First-principles data

When the Cs + Hf system (two neutral atoms in free space) (energies in the center-of-mass system, collision at zero impact parameter, lowest state found) is calculated with scalar-relativistic CCSD(T) (remark: not checked against measurements; lacks spin-orbit coupling, which matters here), the turning-point distance for a collision energy of 1 eV is 2.545 Å, the turning-point distance for a collision energy of 10 eV is 1.930 Å, the turning-point distance for a collision energy of 30 eV is 1.624 Å and the turning-point distance for a collision energy of 100 eV is 1.293 Å.
We ran rev-vdW-DF2 on c-CH₂CH₂CHCHCH on CoSi₂(110) with mixed Co/Si termination (remark: this method missed its lab check) and found that its reaction energy of formation from gaseous CH₄ and gaseous H₂ is 4.21 eV.
When an O atom (neighbours Zn at 1.97 Å (which has 4 O), Zn at 1.98 Å (4 O), In at 2.09 Å (5 O), Zn at 2.27 Å (4 O); 2.37 Å from the defect) at an O vacancy (charge 0; the missing O was bonded to 1 In and 3 Zn; nearest metals Zn at 1.7 Å, Zn at 1.9 Å, In at 2.0 Å, Zn at 2.5 Å and Ga at 3.5 Å) in InGaZnO₄ with an amorphous structure (spectral broadening 1 eV, measured ZnO peak used as the energy calibration standard) is calculated with r2SCAN with half a core hole (remark: such values missed their lab check; a learned potential made the glass; it may ionize in a larger cell), the energy of the 5th of 5 peaks in the oxygen K-edge X-ray absorption spectrum is 542.0 eV.
We ran rev-vdW-DF2 on a MeC(NMe)2 adsorbate layer on Ru(0001) (1.02 nm² cell, Me-amd: N,N'-dimethylacetamidinate) and found that its electron work function at a surface coverage of 1.0 nm⁻² is 3.77 eV, its mean Bader partial charge summed over each adsorbate, at 1.0 adsorbates per square nanometer is -0.35 e, its electron work function at a surface coverage of 2.0 nm⁻² is 2.92 eV, its mean Bader partial charge summed over each adsorbate, at 2.0 adsorbates per square nanometer is -0.43 e, its electron work function at a surface coverage of 2.9 nm⁻² is 2.58 eV and its mean Bader partial charge summed over each adsorbate, at 2.9 adsorbates per square nanometer is -0.48 e.
We ran rev-vdW-DF2//r2SCAN+rVV10 on the etch step *NbO + *Cl → NbOCl(g) (the Nb is an adatom, and takes Cl from the terrace) on Nb(110) with 0.8 Cl per nm² on its terrace (1.23 nm² cell) (remark: not checked against measurements; its electronic state is in doubt; the open-shell product is less sure; the saddle may be that of another motion) and found that its overall energy barrier, desorption included (largest energy rise from any state to any later state) is 5.57 eV.
We ran PBEsol (partly with r2SCAN force constants) + T-matrix and Boltzmann transport on an As-for-Zn substitution in wurtzite zinc oxide in P6₃mc (1×10²⁰ cm⁻³ of defects in the +3 charge state, neglecting phonon-carrier scattering) (remark: the same calculation in r2SCAN missed its lab check on dopants that give free carriers; the defect's scattering is probably a little low; the longest shear waves are probably too slow) and found that its mean phonon-defect scattering rate τ⁻¹ at 0.5 THz from the force-constant perturbation VK alone is 0.051 ns⁻¹ and its mean phonon-defect scattering rate τ⁻¹ at 1 THz from the force-constant perturbation VK alone is 0.76 ns⁻¹.
We ran HSE06 (relaxed in HSE06) on an interstitial O2 molecule in amorphous In-Ga-Zn oxide (In:Ga:Zn = 4:1:1) (mean over sites beside voids) (remark: a learned potential made the glass; not checked against measurements, and a related check on crystals missed) and found that its effective correlation energy U_eff is 0.20 eV.
When a Li-for-Al substitution in zincblende aluminum arsenide in F4̄3m (defect charge -2, carrier-phonon scattering not included) is calculated with PBEsol (partly with r2SCAN force constants) + T-matrix and Boltzmann transport (remark: the same calculation in r2SCAN missed its lab check on dopants that give free carriers; the defect's scattering is probably a little low; the change in the bonds probably reaches beyond the atoms calculated), the kL (300 K, defect conc. 1e17 cm⁻³) is 70.4 W/(m K), the lattice thermal conductivity κL (300 K, 1e18 defects/cm³) is 69.0 W/(m K), the lattice thermal conductivity κl (300 K, 1e19 defects/cm³) is 58.9 W/(m K), the lattice thermal conductivity at 300 K for a defect concentration of 1 × 10²⁰ cm⁻³ is 31.2 W/(m K) and the κL at 300 K with 1 × 10²¹ defects/cm³ is 11.5 W/(m K).
We ran rev-vdW-DF2//r2SCAN+rVV10 on a neutral Ge atom on Si's site in H-covered Si(001)-2×1 (2.36 nm² cell) (remark: r2SCAN+rVV10 missed its lab check) and found that its energy change on moving the atom from the ninth layer to the top layer is 0.08 eV, its segregation energy from layer 9 to layer 2, negative if favorable is -0.03 eV, its layer-9-to-layer-3 segregation energy, inter-row position, negative values favour segregation is -0.04 eV, its segregation energy to the 3rd atomic layer from the 9th, under a dimer row (negative = energetically favored) is 0.02 eV, its segregation energy from layer 9 to layer 4 (between dimer rows), negative if favorable is -0.04 eV and its ΔE(9→4) under a dimer row, negative when favorable is 0.04 eV.
We ran DD-RSH-CAM on a Ru-for-Zr substitution in monoclinic zirconia (remark: less sure for a partly filled d or f shell) and found that its (0/+1) defect level above the top of the valence band is 2.43 eV, its (0/+1) defect level below the bottom of the conduction band is 3.86 eV, its (-1/0) defect level above the top of the valence band is 3.25 eV, its (-1/0) defect level below the bottom of the conduction band is 3.04 eV, its (-2/-1) defect level above the top of the valence band is 4.62 eV and its (-2/-1) defect level below the bottom of the conduction band is 1.67 eV.
We ran DFT (r2SCAN) on zirconium diboride in P6/mmm (AlB₂-type, (112̄2)[1̄1̄23] shear, other stress components relaxed) and found that its relative volume change at 42% shear strain is 10.2 %.
When the band of the rock of CH3 bonded to O (2 modes per cell) at the reacting site after the step N-H* + Hf(MeCp)2Me(OMe) → N-Hf(MeCp)2(OMe)* + CH4 on β-Si3N4(0001) with 6.0 NH2 and 6.0 NH per nm² (1.5 nm² cell) is calculated with r2SCAN+rVV10 (remark: such values missed their lab check in r2SCAN+rVV10; the product may have lower forms), the minimum harmonic wavenumber among the band's modes is 1171 cm^-1 and the highest harmonic frequency in the band is 1179 cm^-1.
We ran RPBE//rev-vdW-DF2 on CN(ads) on CoSi(100), mixed Co–Si termination (slab area 1.17 × 10⁻¹⁴ cm² per cell) (remark: not checked against measurements; at best metastable in rev-vdW-DF2; a forced packing, past saturation) and found that its coverage-dependent average formation energy per adsorbate, θ = 13.7 nm⁻², relative to CH₄, NH₃ and H₂ in the gas phase is 4.12 eV.
When the Ru + Cd system (two neutral atoms in free space) (lowest potential curve found, separated-atom asymptote set to zero) is calculated with scalar-relativistic ωB97M-V (remark: not checked against measurements), the two-body interaction energy at 1.4 Å separation is 41.72 eV, the two-body interaction energy at 1.5 Å separation is 27.70 eV, the two-body interaction energy at 1.6 Å separation is 18.51 eV, the two-body interaction energy at 1.8 Å separation is 7.640 eV, the two-body interaction energy at 2 Å separation is 2.708 eV and the two-body interaction energy at 2.2 Å separation is 0.652 eV.
We ran transition-state theory on CCSD(T)//PBE0-D3(BJ) on the gas-phase reaction NiBr2 + H2 → NiHBr + HBr (remark: not checked against measurements; the saddle lies below the separated products; the program warned about an electronic state; a large T1 diagnostic; oxidative addition wasn't searched) and found that its log10 of the pseudo-first-order rate constant in s⁻¹ at 100 Pa of co-reactant and 200 °C is -5.8, its log10 of the pseudo-first-order rate constant in s⁻¹ at 100 Pa of co-reactant and 300 °C is -3.6 and its log10 of the pseudo-first-order rate constant in s⁻¹ at 100 Pa of co-reactant and 400 °C is -2.1.
When a single oxygen vacancy with an added NH unit near the amorphous Al₂O₃/amorphous InGaZnO₄ heterointerface (a-Al₂O₃ side of interface 1, d = 2.0 Å) is calculated with hybrid DFT (HSE06) (remark: one site in one model; this method missed its lab check), the isotropic N-14 hyperfine coupling constant of the atom with the largest spin density, charge state +3 is 31.7 MHz.